Simulation summary

At the SevenNet-0 (machine-learned potential) level, the neutral O self-interstitial in cupric oxide (P4₂/mmc, no. 131) (oxygen-rich, 32 atoms/cell) shows an E_f of 1.56 eV.